Q: What does HSE06 give for ordered Cd0.75Hg0.25Te (R3m, no. 160)?
A: The calculated density is 6.158 g/cc, the avg. NN distance rNN is 2.841 angstrom, the unit-cell edge length a is 4.642 angstrom, the cell parameter along the c axis is 45.45 angstrom and the mean distance d_avg of the 4 nearest atoms from the Te site is 2.842 angstrom.

Q: What does PBEsol give for NiNb7 (Im-3m, no. 229) (cell parameters taken from V7Ni)?
A: The DOS within ~0.2 eV of EF is 0.709 states/eV per atom, the modulus of rigidity (Hill average) is 151.6 GPa, the VRH Young's modulus is 411.9 GPa, the stiffness matrix element C11 is 686.8 GPa, the stiffness matrix element C12 is 386.4 GPa and the stiffness matrix element C44 is 152.5 GPa.

Q: What does HSE06 give for VMo2TaSe8 (P3m1)?
A: The DOS within ~0.4 eV of EF is 0.152 states/eV per atom, the spin polarization near EF is 10.51 % and the highest spin magnetic moment among all atomic sites is 1.302 Bohr magnetons.

Task: estimate the PET-OMat-S (machine-learned potential) result for NpB2Si (R-3m, no. 166).
Answer: stiffness matrix element C11 209.9 GPa, stiffness matrix element C12 103.5 GPa, stiffness matrix element C13 39.25 GPa, stiffness matrix element C33 141.2 GPa and stiffness matrix element C44 -1.76 GPa

Task: estimate the DSH result for CBrN (P4/nmm).
Answer: theoretical band-gap energy 8.90 eV

Q: What does r2SCAN give for Ga2MnV3C2 (P-3m1, no. 164) (17% unlike-species pairs, P-3m1 ordering)?
A: The DOS within ~0.4 eV of EF is 0.451 states/eV per atom, the spin polarization near EF is -19.36 %, the highest spin magnetic moment among all atomic sites is 2.874 Bohr magnetons and the configurational energy (P3m1 ordering taken as zero) is -0.550 meV atom⁻¹.

Task: estimate the PBEsol result for Cu3Mn2Hf (P4/mmm, no. 123) (cell parameters taken from HfMn2Zn3).
Answer: avg. NN distance rNN 2.617 angstrom and first-shell ⟨d⟩ at the Cu site 2.794 angstrom

Q: What does SevenNet-0 (machine-learned potential) give for Al4PtCo3 (Pmmm, no. 47) (remark: doubtful: it relaxed to a cell whose proportions differ from the given one's by over 8%)?
A: The bulk modulus is 177 GPa.

Task: estimate the rVV10 result for C5H5NO3 (Pnma, no. 62) (remark: without LO-TO splitting).
Answer: maximum zone-center phonon frequency (no LO-TO splitting) 3132 cm-1

Task: estimate the HSE06 result for ordered MnAl1.5Ga1.5 (C222, no. 21) (under biaxial strain of +2.4% in the (001) plane).
Answer: net magnetization 0.93 μ_B/atom

Q: What does PET-OMat-S (machine-learned potential) give for Ta2NbMo3 (I4/mmm) (I4/mmm order with 67% unlike pairs)?
A: The volume per atom is 16.9 Å^3/atom.

Q: What does B1WC give for Se2Cl (C2/m, no. 12)?
A: The theoretical band-gap energy is 1.38 eV.